Calculated properties

HISS predicts that In replacing Hf near the interface of an amorphous HfO2 layer on amorphous In3GaZn2O8 (6-coordinated site (all O) in amorphous HfO2, 5.6 Å away from interface 2) (remark: one site in one model; involves a charge at which the stack's own anions bond to each other; the same calculation in HSE06 missed its lab check) has a Fermi level above the amorphous In3GaZn2O8 VBM at which charge states +1 and -1 have equal formation energy of 1.75 eV.
LAK on r2SCAN geometries gives substitutionally Sn-doped MgZnO2 (Pmc21), Sn_Zn on 3.12% of the Zn sites, 6.6×10²⁰ cm⁻³ (periodically doped ordered alloy, neutral impurities, r2SCAN cell parameters from before doping, excluding SOC) (remark: not checked against measurements) a doping shift ΔEv of the lowest-energy component of the split VB edge of -0.226 eV, a lowest-sublevel spectral weight of the split valence band edge Ev of 7 %, a doping-induced shift of the second-lowest VBM-derived level of -0.027 eV, a spectral weight carried by the second-lowest component of the split valence band maximum of 31 %, a change on doping of the energy of the third-lowest level split off the valence band edge of 0.016 eV and a share of spectral weight in the third-lowest sublevel of the split VBM of 57 %.
TASK gives oxygen interstitial close to the amorphous La2O3/amorphous SiO2 interface (5.3 Å from interface 1 in a-La2O3, coordinated by 3 La and 1 O in the +2 charge state and by 4 La in the -2 charge state) (remark: one site in one model; the same calculation in HSE06 missed its lab check) a Fermi level above the amorphous La2O3 VBM at which charge states +2 and 0 have equal formation energy of 0.75 eV.
ωB97M-V//ωB97X-D3(BJ) predicts that the product complex of the gas-phase ligand exchange PtF6 + SiH3N(CH3)2 → Pt(N(CH3)2)F5 + SiH3F (S = 1) (remark: not checked against measurements; strong spin-orbit coupling is left out) has a ΔH_298 with respect to the isolated reactants of -415.9 kJ/mol.
binary-encounter-Bethe (BEB) theory on G0W0 levels//ωB97X-D3(BJ) gives gaseous SePh2 (name: diphenylselenium) (remark: not checked against measurements) a total ionisation cross section σ_ion for 50 eV electrons of 31.5 Å², a total ionisation cross section σ_ion for 70 eV electrons of 32.7 Å², a total ionisation cross section σ_ion for 100 eV electrons of 31.3 Å², a total ionisation cross section σ_ion for 200 eV electrons of 24.3 Å², a total ionisation cross section σ_ion for 500 eV electrons of 14.0 Å² and a total ionisation cross section σ_ion for 1000 eV electrons of 8.45 Å².
r2SCAN on HSE06 geometries predicts that the Ag_{Hf} defect in HfZrO4 (hafnium zirconium oxide) [Pc, #7] (polar o-phase, (001) planes stacked Hf/Zr/Hf/Zr, q = -2, spin state S = 1/2, local symmetry ~C1) has a N↑ − N↓ summed over all Ag atoms of 0.48 electrons, a N↑ − N↓ summed over all Hf atoms of 0.01 electrons, a N↑ − N↓ summed over all O atoms of 0.51 electrons and a N↑ − N↓ summed over all Zr atoms of 0.00 electrons.
r2SCAN + T-matrix and Boltzmann transport gives the Ir_{Si} defect in Si (net charge -1 per defect, number density 1 x 10^20/cm^3, scattering by free charge carriers excluded) (remark: this method missed its lab check on dopants that give free carriers; rough, as its electronic state depends on the k-points) a ⟨τph-def⁻¹⟩ at 1 THz (mass difference only) of 1.2 ns⁻¹, a ⟨τph-def⁻¹⟩ at 1.5 THz (mass difference only) of 11 ns⁻¹, a ⟨τph-def⁻¹⟩ at 2 THz (mass difference only) of 120 ns⁻¹, a ⟨τph-def⁻¹⟩ at 3 THz (mass difference only) of 160 ns⁻¹, a ⟨τph-def⁻¹⟩ at 4 THz (mass difference only) of 77 ns⁻¹ and a ⟨τph-def⁻¹⟩ at 6 THz (mass difference only) of 74 ns⁻¹.
HSE06 (relaxed in HSE06) gives interstitial O in amorphous InGaZnO4 (cooling rate of 3 × 10¹² K/s) (at a site where it rests at charge 0 as a peroxide ion, with O bonded to In at 2.19 Å, In at 2.22 Å, Zn at 2.26 Å, and O bonded to Ga at 2.10 Å, Zn at 2.11 Å) (remark: a learned potential made the glass; not checked against measurements, and a related check on crystals missed; the RPA puts such levels lower in energy; one site in one model) a transition level ε(2-/0) measured down from the CBM of 1.22 eV.
r2SCAN meta-GGA gives the (La_{Zr}–N_{O}) defect complex in monoclinic ZrO2 [P21/c, #14] (lowest formation energy configuration for each q) (remark: the supercell may bias an open shell's anisotropy; not checked against measurements) a formation energy shift per percent of tensile biaxial (001) strain, q = +3, at EF = EV of -233 meV/% and a formation energy strain slope, uniaxial tension ∥ [100], q = +3, EF − E_VBM = 0 of -121 meV/%.
HSE06 (relaxed in HSE06) + transition-state theory with r2SCAN prefactors gives O-site vacancy in 1:1 In:Zn amorphous oxide (cation atomic ratio) (sample #3, 162 atoms) (remark: a learned potential made the glass; not checked against measurements; corrected for the glass's own relaxation) a log10 D (cm²/s) at 100 °C, q = +2 of -16.6, a log10 D (cm²/s) at 200 °C, q = +2 of -13.6 and a log10 D (cm²/s) at 300 °C, q = +2 of -11.7.
HISS predicts that C on Ga's site with added H near the interface of Al2O3 on GaN(0001) (3.3 Å into the GaN from interface 1, the Ga face, (0001), of GaN against Al2O3) (remark: one site in one model; a metastable level in HSE06; the passivant doesn't stay bonded at the defect; includes a wider rearrangement of the stack; the same calculation in HSE06 missed its lab check) has a (+3/+2) charge transition level above the VBM of GaN of 0.42 eV.
HSE06 on r2SCAN geometries gives an O atom (bonded to 1 In and 2 Ga; 3.88 Å from the defect) at an O vacancy (charge +2; the missing O was bonded to 1 In and 2 Ga; nearest metals Ga at 1.9 Å, In at 2.2 Å, Ga at 2.3 Å, Ga at 3.2 Å and Ga at 3.3 Å) in a-In-Ga-O (cation ratio In:Ga = 1:5) (remark: such values missed their lab check; a learned potential made the glass) a ¹⁷O quadrupole coupling C_Q (eQV_zz/h) of 5.57 MHz.